r2SCAN gives orthorhombic Sn₂Ta₃B₄ in No. 71 an atomic volume of 14 Å³/atom.
HSE06 predicts that trigonal TiZr₂Ba₃O₉ in No. 164 has an atomic volume of 14 Å³/atom.
r2SCAN gives tetragonal Ga₆PtRb in No. 123 an atomic volume of 20 Å³/atom.
r2SCAN predicts that orthorhombic Bi₄GaW₄Ta₉Cs in No. 47 has an atomic volume of 23 Å³/atom.
r²SCAN+rVV10 gives InSb2Se6 in P-31m an atomic volume of 26 Å³/atom.
r²SCAN+rVV10 predicts that orthorhombic SnAg₂Cl₄ in No. 42 has an atomic volume of 24 Å³/atom.
r²SCAN+U+rVV10 gives monoclinic Cu₆KO₈ in No. 12 an atomic volume of 13 Å³/atom.
r2SCAN predicts that monoclinic Sn₂Pd₃Ge in No. 14 has an atomic volume of 18 Å³/atom.